DFT results

compound	symmetry	case	functional	remark	substitution energy [eV]
2H-NbS2	P63/mmc	Sr substituting for Nb, 1 in 8	MACE-MPA-0 (machine-learned potential)	doubtful: it includes the strain energy of another functional's geometry	2.3
cubic Zn₂AgSc	Fm3̄m, No. 225	Lu_Sc, 1 in 8	r2SCAN meta-GGA	-	0.1
monoclinic Al₂Ga₆N₅P₃	Pm, No. 6	Ge_P (site 1 of 3), 1 in 6	r2SCAN+rVV10	doubtful	1.7
tetragonal Cu₂YLaO₂Te₂	P4mm, No. 99	Br_Te (site 1 of 2), 1 in 8	PET-OMAD-S (machine-learned potential)	-	-0.4
karrooite (Ti₂MgO₅)	-	C_O (next to 2 Mg and 2 Ti), 1 in 30	r2SCAN+rVV10	-	9.2
In4Ga4As7Sb	Pm	Mg substituting for In (site 4 of 4), 1 in 8	DFT-LDA	doubtful: it includes the strain energy of another functional's geometry	-0.1
monoclinic SnIn₂YSe₄	P2/m, No. 10	Bi_Sn, 1 in 4	HSE06 hybrid DFT	doubtful: it includes the strain energy of another functional's geometry	-0.2
Zr3AlC2 MAX phase	P63/mmc	Au substituting for Zr (6-fold site), 1 in 24	r2SCAN meta-GGA	-	6.7
cubic WSTe	F4̄3m, No. 216	Cl_S, 1 in 16	DFT-LDA	doubtful: it includes the strain energy of another functional's geometry	0.3
NbSe2	P-6m2	Si substituting for Se (site 4 of 4), 1 in 24	rVV10	-	2.4
cubic AlTi₃C	Pm3̄m, No. 221	Nb_Ti, 1 in 24	BEEF-vdW	-	0.6
Hg4SSe3	Pmn21	Cl substituting for Se (site 1 of 2), 1 in 12	BLYP	doubtful: it includes the strain energy of another functional's geometry	-0.5
In2Si2O7	C2/m	Pb substituting for In, 1 in 6	HSE06 hybrid DFT	-	2.7
Ca2Zn3Ga4Si	C222	Sn substituting for Ga (site 3 of 3), 1 in 12	DFT (PBEsol)	-	0.5
LiLuPdGe	F-43m	Zr substituting for Lu, 1 in 8	PET-OMAD-S (machine-learned potential)	-	0.5
TiCr2	Fd-3m	Li substituting for Ti, 1 in 8	HSE06 hybrid DFT	-	3.5
triclinic SnWTa₂S₈	P1, No. 1	N_S (site 4 of 8), 1 in 16	r2SCAN+rVV10	doubtful: it includes the strain energy of another functional's geometry	0.6
cubic Al₂Mo₃C	P4₁32, No. 213	Ni_Al, 1 in 8	SevenNet-l3i5 (machine-learned potential)	-	0.0
pyrite-type SnO2	Pa-3	Pb substituting for Sn, 1 in 8	r2SCAN+rVV10	doubtful: it includes the strain energy of another functional's geometry	2.7
Mn2Ga3	P4/m	Zn substituting for Ga (next to 8 Ga and 4 Mn), 1 in 18	r2SCAN meta-GGA	-	-0.2
rhombohedral GaY₈Se₄S₃	R3̄m, No. 166	Br_Se (site 2 of 2), 1 in 8	PET-MAD-S 1.6 (machine-learned potential)	-	1.4
Sr3Au4Al2	C2/m	Pt substituting for Au (3-fold site), 1 in 12	optB88-vdW	doubtful: it includes the strain energy of another functional's geometry	-0.6
infinite-layer CuBaO₂	-	F_O, 1 in 16	optB88-vdW	doubtful: it includes the strain energy of another functional's geometry	-2.1
monoclinic LaSbP₂	Cm, No. 8	Ca_La, 1 in 9	r2SCAN meta-GGA	-	1.5